[DFT-r2SCAN] Y2In2GaN5 (R-3m, No. 166): directional harmonic mean hole mass ⟨1/mh*⟩⁻¹ = 0.676 m_0
[r²SCAN+SOC] Mo2AuC (R-3m): mean atomic volume = 14 Å3/atom
[PET-OMAD-S (machine-learned potential)] Ti2Rh (I4/mmm, No. 139) (remark: without LO-TO splitting): highest-frequency Γ mode without LO–TO splitting = 332 1/cm
[DFT-r2SCAN] YMn2Ga2C (P4/mmm, No. 123), -1% [100] uniaxial strain: net spin moment = 0.9 μ_B/atom
[DFT-r2SCAN] HfCoNiGa (Imm2) (remark: doubtful: the cells may be in different spin or electronic states, so their differences needn't come from the stated change): mean atomic volume = 13 Å3/atom
[PET-MAD-S 1.6 (machine-learned potential)] ordered Sn0.5Ge0.5Te0.75Se1.25 (P1, No. 1): mean atomic volume = 32 Å3/atom
[DFT-HSE06] In4Bi (P-3m1, No. 164): formation energy from the elements = 0.0 eV per atom
[DFT-r2SCAN] CsYSnCl6 (P312, No. 149), -2.25% (0001) biaxial strain: orientationally averaged electronic relative permittivity εr,∞ = 2.721, long-wavelength index of refraction (isotropic average) = 1.650, linear birefringence (e-ray index minus o-ray index) = -0.147
[SCAN] YTi2InC (P4/mmm, No. 123): density of states within about 0.2 eV of the Fermi energy = 0.838 states/eV per atom
[DFT-HSE06] Zr2N (I41/amd, No. 141), +3% (001) biaxial strain: density of states within about 0.2 eV of the Fermi energy = 0.373 states/eV per atom, total energy per atom referenced to zero strain = 32.64 meV per atom, mean in-plane stress σ∥ (positive = tensile) = 9.917 GPa
[DFT-PBEsol] Rb2PdF5 (P4/mmm, No. 123), -2.4% (100) biaxial strain: mean atomic volume = 19 Å3/atom
[DFT-r2SCAN] InAl2As3 (Imm2) (remark: without LO-TO splitting): highest-frequency Γ mode without LO–TO splitting = 356 1/cm